Relaxed structures from a DFT study of interstitial H at the Σ3 (111)[1-10] symmetric tilt grain boundary in diamond-cubic Si

They can include metastable forms and reference structures, such as a clean host or a free molecule. Learned potentials proposed many of the starting structures, and made any amorphous part.

A periodic cell (HSi180, net moment 1 μB), relaxed in r2SCAN:
181
Lattice="11.549 0 0 5.7745 10.0017 0 0 0 31.4711" pbc="T T T"
Si 3.846 1.116 1.188
Si 7.696 1.116 1.188
Si 11.545 1.116 1.188
Si 5.771 4.45 1.188
Si 9.62 4.45 1.188
Si 13.47 4.45 1.188
Si 7.696 7.784 1.188
Si 11.546 7.784 1.188
Si 15.395 7.784 1.188
Si 1.921 0.005 1.976
Si 5.771 0.005 1.976
Si 9.621 0.005 1.977
Si 3.846 3.339 1.977
Si 7.696 3.339 1.977
Si 11.545 3.339 1.977
Si 5.771 6.673 1.977
Si 9.621 6.673 1.976
Si 13.47 6.673 1.977
Si 1.921 0.005 4.331
Si 5.771 0.005 4.33
Si 9.62 0.005 4.332
Si 3.846 3.338 4.332
Si 7.696 3.339 4.332
Si 11.545 3.339 4.332
Si 5.771 6.673 4.332
Si 9.62 6.673 4.331
Si 13.47 6.673 4.332
Si 1.921 2.227 5.116
Si 5.771 2.227 5.116
Si 9.62 2.228 5.117
Si 3.846 5.561 5.117
Si 7.696 5.562 5.117
Si 11.545 5.562 5.117
Si 5.771 8.895 5.117
Si 9.621 8.896 5.114
Si 13.47 8.895 5.117
Si 1.92 2.227 7.473
Si 5.771 2.226 7.473
Si 9.62 2.228 7.474
Si 3.846 5.561 7.474
Si 7.696 5.562 7.474
Si 11.545 5.562 7.474
Si 5.77 8.895 7.474
Si 9.62 8.897 7.471
Si 13.47 8.895 7.474
Si 3.846 1.117 8.258
Si 7.696 1.116 8.26
Si 11.545 1.116 8.26
Si 5.771 4.449 8.257
Si 13.47 4.449 8.258
Si 9.62 4.45 8.26
Si 7.697 7.786 8.257
Si 11.544 7.785 8.257
Si 15.395 7.783 8.26
Si 3.846 1.118 10.616
Si 7.696 1.115 10.618
Si 11.544 1.115 10.618
Si 5.773 4.448 10.614
Si 13.468 4.448 10.614
Si 9.62 4.45 10.617
Si 7.699 7.788 10.613
Si 11.542 7.788 10.613
Si 15.395 7.783 10.617
Si 1.922 0.008 11.404
Si 5.77 0.008 11.404
Si 9.62 0.003 11.405
Si 3.846 3.344 11.4
Si 7.697 3.338 11.403
Si 11.544 3.338 11.403
Si 5.776 6.671 11.391
Si 9.62 6.673 11.402
Si 13.465 6.671 11.391
Si 5.797 6.679 13.742
Si 13.444 6.679 13.743
Si 1.922 0.011 13.76
Si 5.769 0.011 13.759
Si 3.846 3.34 13.759
Si 7.698 3.335 13.759
Si 11.542 3.335 13.759
Si 9.62 6.676 13.758
Si 15.395 9.997 13.761
Si 1.922 2.233 14.548
Si 5.769 2.233 14.548
Si 9.62 2.219 14.547
Si 3.846 5.625 14.535
Si 7.704 5.556 14.548
Si 11.537 5.557 14.548
Si 5.776 8.893 14.547
Si 9.62 8.899 14.547
Si 13.464 8.894 14.547
H 15.403 6.956 15.732
Si 1.922 2.232 16.924
Si 5.769 2.232 16.924
Si 9.62 2.219 16.924
Si 3.846 5.623 16.936
Si 7.703 5.556 16.924
Si 11.537 5.556 16.923
Si 5.775 8.892 16.924
Si 9.62 8.899 16.924
Si 13.464 8.893 16.924
Si 1.922 0.01 17.712
Si 5.769 0.01 17.712
Si 3.845 3.339 17.712
Si 7.698 3.335 17.713
Si 11.542 3.335 17.713
Si 5.796 6.679 17.73
Si 9.62 6.676 17.713
Si 13.444 6.679 17.728
Si 15.394 9.997 17.711
Si 1.922 0.007 20.068
Si 5.77 0.007 20.068
Si 9.62 0.003 20.066
Si 3.846 3.343 20.071
Si 7.697 3.338 20.068
Si 11.544 3.338 20.068
Si 5.776 6.671 20.081
Si 9.62 6.673 20.069
Si 13.465 6.671 20.08
Si 3.846 1.118 20.855
Si 7.696 1.115 20.853
Si 11.544 1.115 20.853
Si 5.773 4.448 20.858
Si 13.468 4.448 20.858
Si 9.62 4.45 20.854
Si 7.699 7.788 20.858
Si 11.542 7.787 20.858
Si 15.395 7.783 20.854
Si 3.846 1.117 23.213
Si 7.696 1.116 23.211
Si 11.545 1.116 23.211
Si 5.771 4.449 23.214
Si 13.47 4.449 23.214
Si 9.62 4.45 23.212
Si 7.697 7.785 23.214
Si 11.544 7.785 23.214
Si 15.395 7.783 23.212
Si 1.921 2.226 23.999
Si 5.771 2.226 23.999
Si 9.62 2.227 23.997
Si 3.846 5.561 23.997
Si 7.696 5.562 23.997
Si 11.545 5.562 23.997
Si 5.771 8.895 23.997
Si 9.62 8.897 24.001
Si 13.47 8.895 23.997
Si 1.921 2.227 26.355
Si 5.771 2.227 26.355
Si 9.621 2.228 26.354
Si 3.846 5.561 26.354
Si 7.696 5.561 26.355
Si 11.545 5.561 26.355
Si 5.771 8.895 26.355
Si 9.621 8.896 26.357
Si 13.47 8.895 26.355
Si 1.921 0.005 27.14
Si 5.771 0.005 27.141
Si 9.62 0.005 27.139
Si 3.846 3.338 27.139
Si 7.696 3.339 27.139
Si 11.545 3.339 27.139
Si 5.771 6.673 27.139
Si 9.62 6.673 27.14
Si 13.47 6.673 27.139
Si 1.921 0.005 29.495
Si 5.771 0.005 29.495
Si 9.621 0.005 29.494
Si 3.846 3.339 29.494
Si 7.696 3.339 29.494
Si 11.546 3.339 29.494
Si 5.771 6.673 29.494
Si 9.621 6.673 29.495
Si 13.471 6.673 29.494
Si 3.846 1.116 30.283
Si 7.696 1.116 30.283
Si 11.545 1.116 30.283
Si 5.771 4.45 30.283
Si 9.621 4.45 30.283
Si 13.47 4.45 30.283
Si 7.696 7.784 30.283
Si 11.546 7.784 30.283
Si 15.395 7.784 30.283

A periodic cell (HSi180, net moment 1 μB), relaxed in r2SCAN:
181
Lattice="11.549 0 0 5.7745 10.0017 0 0 0 31.4711" pbc="T T T"
Si 3.842 1.11 1.19
Si 7.691 1.11 1.191
Si 11.541 1.11 1.191
Si 5.766 4.444 1.191
Si 9.616 4.444 1.191
Si 13.465 4.444 1.19
Si 7.691 7.778 1.191
Si 11.541 7.778 1.19
Si 15.391 7.778 1.191
Si 1.917 -0.001 1.979
Si 3.841 3.333 1.978
Si 7.691 3.333 1.979
Si 11.541 3.333 1.979
Si 5.766 6.667 1.979
Si 9.616 6.667 1.979
Si 13.466 6.667 1.979
Si 11.541 10 1.978
Si 15.391 10.001 1.979
Si 3.841 3.333 4.333
Si 7.69 3.332 4.334
Si 11.54 3.333 4.335
Si 5.766 6.666 4.335
Si 9.615 6.666 4.335
Si 13.465 6.666 4.334
Si 7.691 10 4.334
Si 11.54 10 4.333
Si 15.39 10 4.335
Si 1.916 2.222 5.118
Si 5.765 2.22 5.117
Si 9.615 2.221 5.119
Si 3.841 5.555 5.119
Si 7.69 5.555 5.119
Si 11.54 5.555 5.12
Si 5.766 8.889 5.119
Si 9.616 8.889 5.118
Si 13.465 8.889 5.119
Si 1.916 2.222 7.475
Si 5.763 2.22 7.473
Si 9.614 2.221 7.476
Si 3.84 5.555 7.476
Si 7.69 5.554 7.476
Si 11.539 5.555 7.477
Si 5.766 8.889 7.476
Si 9.616 8.888 7.475
Si 13.464 8.888 7.476
Si 3.838 1.108 8.262
Si 7.687 1.11 8.259
Si 11.54 1.111 8.26
Si 5.764 4.441 8.259
Si 9.614 4.443 8.263
Si 13.464 4.444 8.263
Si 7.691 7.777 8.26
Si 11.54 7.777 8.263
Si 15.39 7.778 8.262
Si 3.836 1.107 10.62
Si 7.683 1.111 10.615
Si 11.54 1.112 10.616
Si 5.763 4.437 10.615
Si 9.614 4.443 10.62
Si 13.464 4.444 10.62
Si 7.692 7.776 10.616
Si 11.54 7.777 10.62
Si 15.389 7.777 10.619
Si 9.612 0.004 11.392
Si 3.837 3.329 11.406
Si 7.689 3.332 11.405
Si 11.54 3.333 11.406
Si 5.769 6.661 11.392
Si 9.616 6.665 11.406
Si 13.466 6.667 11.407
Si 7.683 9.996 11.406
Si 11.535 9.999 11.406
Si 9.592 0.019 13.743
Si 5.772 6.636 13.743
Si 3.834 3.325 13.762
Si 7.686 3.33 13.76
Si 11.541 3.336 13.761
Si 9.619 6.665 13.761
Si 13.473 6.671 13.763
Si 7.682 9.995 13.766
Si 11.531 9.998 13.762
Si 3.844 5.547 14.548
Si 5.697 8.849 14.545
Si 13.461 8.895 14.549
Si 1.909 2.214 14.552
Si 5.761 2.218 14.55
Si 9.614 2.231 14.55
Si 7.698 5.55 14.55
Si 11.547 5.559 14.55
Si 9.606 8.887 14.551
H 16.108 8.192 15.711
Si 1.916 2.22 16.928
Si 5.765 2.22 16.927
Si 9.617 2.231 16.926
Si 3.848 5.554 16.925
Si 7.7 5.552 16.926
Si 11.549 5.56 16.926
Si 5.728 8.867 16.946
Si 9.615 8.889 16.928
Si 13.468 8.895 16.925
Si 1.924 0.003 17.72
Si 9.603 0.017 17.729
Si 3.84 3.332 17.715
Si 7.69 3.332 17.715
Si 11.543 3.337 17.716
Si 5.775 6.646 17.729
Si 9.621 6.667 17.716
Si 13.475 6.672 17.712
Si 11.54 10 17.715
Si 5.766 -0.001 20.07
Si 9.617 0.005 20.082
Si 3.842 3.332 20.07
Si 7.692 3.333 20.072
Si 11.543 3.335 20.071
Si 5.772 6.664 20.081
Si 9.619 6.667 20.071
Si 13.469 6.668 20.068
Si 7.691 10 20.078
Si 3.843 1.111 20.859
Si 7.689 1.112 20.86
Si 11.544 1.114 20.861
Si 5.767 4.441 20.86
Si 9.617 4.445 20.857
Si 13.468 4.446 20.856
Si 7.696 7.778 20.86
Si 11.544 7.779 20.856
Si 15.393 7.779 20.857
Si 3.844 1.111 23.217
Si 7.692 1.111 23.217
Si 11.544 1.112 23.217
Si 5.768 4.443 23.217
Si 9.618 4.445 23.214
Si 13.468 4.446 23.213
Si 7.694 7.779 23.217
Si 11.543 7.779 23.213
Si 15.393 7.779 23.214
Si 1.919 2.223 24.001
Si 5.768 2.222 24.004
Si 9.617 2.223 24.001
Si 3.843 5.556 24
Si 7.693 5.556 24
Si 11.542 5.556 24
Si 5.769 8.89 24
Si 9.619 8.89 24.001
Si 13.467 8.89 24
Si 1.919 2.223 26.358
Si 5.768 2.222 26.36
Si 9.617 2.222 26.358
Si 3.843 5.556 26.357
Si 7.693 5.556 26.357
Si 11.542 5.556 26.357
Si 5.768 8.89 26.357
Si 9.618 8.89 26.358
Si 13.467 8.89 26.357
Si 1.918 0 27.142
Si 5.768 -0.001 27.143
Si 9.617 -0.001 27.142
Si 3.843 3.334 27.143
Si 7.693 3.334 27.143
Si 11.542 3.334 27.142
Si 5.768 6.668 27.142
Si 9.617 6.667 27.142
Si 13.467 6.667 27.142
Si 1.918 -0.001 29.497
Si 5.768 -0.001 29.498
Si 9.617 -0.001 29.497
Si 3.843 3.334 29.498
Si 7.692 3.333 29.498
Si 11.542 3.333 29.497
Si 5.768 6.667 29.497
Si 9.617 6.667 29.497
Si 13.467 6.667 29.497
Si 3.842 1.111 30.286
Si 7.692 1.111 30.286
Si 11.542 1.111 30.286
Si 5.767 4.445 30.286
Si 9.617 4.445 30.286
Si 13.466 4.445 30.286
Si 7.692 7.779 30.286
Si 11.542 7.778 30.286
Si 15.391 7.778 30.286

A periodic cell (HSi180, net moment 0.5 μB), relaxed in r2SCAN:
181
Lattice="11.549 0 0 5.7745 10.0017 0 0 0 31.4711" pbc="T T T"
Si 3.849 1.189 1.2
Si 7.698 1.188 1.199
Si 11.549 1.189 1.199
Si 5.773 4.524 1.199
Si 9.624 4.524 1.199
Si 13.475 4.524 1.199
Si 7.699 7.857 1.2
Si 11.549 7.857 1.2
Si 15.399 7.855 1.199
Si 1.925 0.077 1.987
Si 5.774 0.077 1.987
Si 9.624 0.076 1.983
Si 3.849 3.412 1.987
Si 7.698 3.412 1.983
Si 11.55 3.412 1.983
Si 5.774 6.745 1.987
Si 9.624 6.746 1.987
Si 13.474 6.745 1.987
Si 1.925 0.077 4.342
Si 5.774 0.077 4.342
Si 9.624 0.074 4.336
Si 3.85 3.411 4.341
Si 7.697 3.412 4.336
Si 11.551 3.412 4.336
Si 5.774 6.744 4.341
Si 9.624 6.745 4.342
Si 13.474 6.744 4.341
Si 1.925 2.3 5.123
Si 5.774 2.3 5.123
Si 9.624 2.299 5.107
Si 3.85 5.633 5.126
Si 7.699 5.633 5.123
Si 11.55 5.633 5.123
Si 5.774 8.967 5.123
Si 9.624 8.967 5.126
Si 13.474 8.967 5.123
Si 1.924 2.3 7.479
Si 5.775 2.3 7.478
Si 9.624 2.298 7.458
Si 3.85 5.632 7.483
Si 7.699 5.631 7.479
Si 11.55 5.631 7.479
Si 5.773 8.966 7.479
Si 9.624 8.966 7.482
Si 13.475 8.966 7.478
Si 11.543 1.19 8.25
Si 9.624 4.513 8.25
Si 3.85 1.189 8.261
Si 7.705 1.19 8.25
Si 5.775 4.521 8.266
Si 13.474 4.521 8.266
Si 7.697 7.853 8.261
Si 11.551 7.853 8.261
Si 15.399 7.855 8.266
Si 3.85 1.192 10.617
Si 7.716 1.196 10.602
Si 11.533 1.195 10.602
Si 5.775 4.519 10.623
Si 9.624 4.5 10.602
Si 13.473 4.519 10.623
Si 7.695 7.851 10.617
Si 11.554 7.85 10.617
Si 15.399 7.854 10.623
Si 1.91 0.083 11.365
Si 5.789 0.082 11.366
Si 9.624 0.074 11.406
Si 3.849 3.41 11.406
Si 7.699 3.408 11.406
Si 11.549 3.408 11.407
Si 5.772 6.74 11.406
Si 9.624 6.723 11.365
Si 13.476 6.74 11.407
Si 1.867 0.107 13.715
Si 5.834 0.107 13.716
Si 9.625 6.672 13.714
Si 9.625 0.075 13.765
Si 3.85 3.41 13.763
Si 7.702 3.405 13.766
Si 11.547 3.405 13.766
Si 5.772 6.738 13.762
Si 13.478 6.738 13.763
Si 9.624 8.962 14.137
Si 1.927 2.304 14.559
Si 5.773 2.304 14.559
Si 9.624 2.294 14.56
Si 3.85 5.628 14.56
Si 7.69 5.625 14.559
Si 11.558 5.624 14.559
Si 5.768 8.954 14.559
Si 13.481 8.956 14.559
H 9.618 8.946 15.745
Si 1.927 2.303 16.935
Si 5.772 2.304 16.935
Si 9.623 2.294 16.934
Si 3.85 5.628 16.934
Si 7.69 5.625 16.935
Si 11.558 5.624 16.935
Si 5.768 8.954 16.935
Si 13.481 8.954 16.935
Si 9.623 8.961 17.345
Si 9.624 0.074 17.728
Si 3.85 3.41 17.731
Si 7.701 3.405 17.728
Si 11.547 3.405 17.728
Si 5.772 6.738 17.732
Si 13.478 6.737 17.731
Si 1.867 0.107 17.779
Si 5.833 0.106 17.777
Si 9.624 6.672 17.78
Si 1.909 0.082 20.129
Si 5.788 0.081 20.128
Si 9.623 0.072 20.088
Si 3.849 3.409 20.088
Si 7.698 3.407 20.088
Si 11.548 3.407 20.087
Si 5.771 6.739 20.088
Si 9.624 6.723 20.13
Si 13.475 6.739 20.087
Si 3.849 1.191 20.878
Si 7.715 1.195 20.892
Si 11.532 1.193 20.893
Si 5.774 4.519 20.872
Si 9.623 4.499 20.893
Si 13.472 4.518 20.872
Si 7.694 7.849 20.879
Si 11.553 7.85 20.878
Si 15.398 7.853 20.872
Si 3.849 1.188 23.235
Si 7.705 1.19 23.244
Si 11.542 1.189 23.245
Si 5.774 4.52 23.229
Si 9.623 4.512 23.245
Si 13.473 4.52 23.229
Si 7.697 7.852 23.235
Si 11.55 7.853 23.234
Si 15.398 7.854 23.229
Si 1.924 2.299 24.016
Si 5.774 2.299 24.017
Si 9.623 2.297 24.037
Si 3.849 5.631 24.012
Si 7.698 5.63 24.017
Si 11.549 5.63 24.016
Si 5.772 8.965 24.017
Si 9.624 8.965 24.013
Si 13.475 8.965 24.017
Si 1.924 2.3 26.372
Si 5.774 2.299 26.372
Si 9.623 2.299 26.387
Si 3.849 5.633 26.369
Si 7.698 5.632 26.373
Si 11.549 5.632 26.372
Si 5.773 8.966 26.373
Si 9.624 8.967 26.369
Si 13.474 8.966 26.372
Si 1.924 0.076 27.154
Si 5.774 0.076 27.154
Si 9.623 0.074 27.16
Si 3.849 3.411 27.154
Si 7.697 3.411 27.16
Si 11.55 3.411 27.159
Si 5.773 6.744 27.154
Si 9.623 6.744 27.154
Si 13.474 6.744 27.154
Si 1.925 0.077 29.508
Si 5.774 0.077 29.508
Si 9.624 0.076 29.512
Si 3.849 3.411 29.508
Si 7.698 3.412 29.512
Si 11.55 3.412 29.512
Si 5.774 6.745 29.508
Si 9.624 6.745 29.508
Si 13.473 6.745 29.508
Si 3.849 1.189 30.296
Si 7.698 1.188 30.296
Si 11.549 1.188 30.296
Si 5.773 4.523 30.297
Si 9.624 4.523 30.296
Si 13.475 4.523 30.296
Si 7.699 7.856 30.296
Si 11.549 7.856 30.296
Si 15.398 7.855 30.296
